Calculated properties

the reaction HCOOH* → HCOO* + H* on Rh(111) precovered with 3.0 PF3 per nm², 1.01 nm² cell / harmonic transition-state theory on r²SCAN+rVV10//rev-vdW-DF2 (remark: the same calculation in rev-vdW-DF2 missed its lab check on clean surfaces' barriers; any barrier to entering the layer is left out; the slab's lower magnetic state isn't used) / common logarithm of the reaction probability per surface collision from the gas phase at 300 °C, layer blocking not included: 0.0
reaction chd* → cyclo[CH2CHCHCHCHCH]* + H* on Ir(111) precovered with 1.9 (Cp) per nm², 1.61 nm² cell, chd: 1,3-cyclohexadiene / harmonic transition-state theory on optB88-vdW//rev-vdW-DF2 (remark: the same calculation in rev-vdW-DF2 missed its lab check on clean surfaces' barriers; the layer has a lower arrangement that the search missed; any barrier to entering the layer is left out; may be too fast, as any rise to the separated fragments isn't counted) / common logarithm of the reaction probability per surface collision from the gas phase at 300 °C, layer blocking not included: 0.0
reaction Ti(N(CH3)2)3(Cp)* → Ti(CH3NCH2)(N(CH3)2)2(Cp)* + H* on Si-terminated C54-TiSi2(111) precovered with 2.8 (Cp) per nm², 1.82 nm² surface supercell / harmonic transition-state theory on RPBE//rev-vdW-DF2 (remark: may be too fast, as any rise to the separated fragments isn't counted) / common logarithm of the reaction probability per surface collision from the gas phase at 300 °C, layer blocking not included: -25.5
dissociation of adsorbed HCOOH into COOH* and H* on Ru(10-15) bearing 1.2 2,4-dimethylpentadienyl per nm², 1.69 nm² cell, dmpd: 2,4-dimethylpentadienyl / harmonic transition-state theory on RPBE//rev-vdW-DF2 (remark: any barrier to entering the layer is left out) / common logarithm of the reaction probability per surface collision from the gas phase at 300 °C, layer blocking not included: -1.9
Mo((CH3)3CN)2(N(CH3)2)2* → Mo(CH3C(CH2)(CH3)N)((CH3)3CN)(N(CH3)2)2* + H* on Mo(321) with 5.4 CH3/nm² preadsorbed, 1.67 nm² surface supercell / harmonic transition-state theory on RPBE//rev-vdW-DF2 (remark: the layer rearranges into a higher form than its reference, and a lower one may exist; the search may have missed a lower arrangement of the layer; may be too fast, as any rise to the separated fragments isn't counted) / common logarithm of the reaction probability per surface collision from the gas phase at 300 °C, layer blocking not included: -50.0
splitting of Al(C2H5)3* into Al(C2H5)2* and C2H5* on the aluminum-terminated (110) face of Al3Ta already carrying 7.2 adsorbed chlorine atoms per square nanometer, 1.4 nm² surface supercell / harmonic transition-state theory on rev-vdW-DF2 (remark: this method missed its lab check on clean surfaces' barriers; the barrier may be far too high, as the path may not begin at the reactant's lowest pose; the surface itself rearranges; counts from the reactant's rearranged layer; the top may be too high, as its layer is in a higher form than the reactant's; may include a further rebuilding of the surface; any barrier to entering the layer is left out; may be too fast, as any rise to the separated fragments isn't counted) / common logarithm of the reaction probability per surface collision from the gas phase at 300 °C, layer blocking not included: -5.7
splitting of surface-bound Ni(CH2CHCH2)2 into surface-bound Ni(CH2CHCH2)(CH2CHCH) and H on the Al/Ni-terminated (110) face of NiAl already carrying 22.4 adsorbed nickel atoms per square nanometer, 0.94 nm² surface supercell / harmonic transition-state theory on r²SCAN+rVV10//rev-vdW-DF2 (remark: the same calculation in rev-vdW-DF2 missed its lab check on clean surfaces' barriers; the surface itself rearranges; may include the slab's own magnetism; may be too fast, as any rise to the separated fragments isn't counted) / log₁₀ of the surface reaction probability per collision from the gas phase at 300 °C: 0.0
the reaction Ni(CH2CHCH2)(Cp)* → Ni(CH2CHCH2)* + (Cp)* on Ni-terminated δ-Ni2Si(100) (axes b < a < c) precovered with 7.6 H per nm², 1.05 nm² cell / harmonic transition-state theory on optB88-vdW//rev-vdW-DF2 (remark: the same calculation in rev-vdW-DF2 missed its lab check on clean surfaces' barriers; the layer rearranges into a higher form than its reference, and a lower one may exist; may be too fast, as any rise to the separated fragments isn't counted) / common logarithm of the reaction probability per surface collision from the gas phase at 300 °C, layer blocking not included: 0.0
dissociation of MoOCl4* into MoOCl3* and Cl* on the Si-terminated (112) surface of tetragonal MoSi2 precovered with 6.5 Cl atoms/nm², 1.24 nm² surface supercell / harmonic transition-state theory on r²SCAN+rVV10//rev-vdW-DF2 (remark: the same calculation in rev-vdW-DF2 missed its lab check on clean surfaces' barriers; the saddle has no imaginary mode on a rigid slab; the surface itself rearranges; the layer rearranges into a higher form than its reference, and a lower one may exist; may include a further rebuilding of the surface; any barrier to entering the layer is left out; may be too fast, as any rise to the separated fragments isn't counted) / common logarithm of the reaction probability per surface collision from the gas phase at 300 °C, layer blocking not included: -0.1
the reaction SiH3N(CH3)2* → SiH2N(CH3)2* + H* on Si-terminated tetragonal WSi2(112) precovered with 8.0 Cl per nm², 1.24 nm² cell / harmonic transition-state theory on RPBE//rev-vdW-DF2 (remark: the layer has a lower arrangement that the search missed; the surface itself rearranges; may include a further rebuilding of the surface; may be too fast, as any rise to the separated fragments isn't counted) / common logarithm of the reaction probability per surface collision from the gas phase at 300 °C, layer blocking not included: -27.6
Si3H8(ad) → SiH3SiH2SiH2(ad) + H(ad) on Ni/Si-terminated NiSi(111) precovered with 6.9 × 10¹⁴ Cl atoms/cm², 1.16 nm² surface supercell / harmonic transition-state theory on rev-vdW-DF2 (remark: this method missed its lab check on clean surfaces' barriers; any barrier to entering the layer is left out) / common logarithm of the reaction probability per surface collision from the gas phase at 300 °C, layer blocking not included: -2.9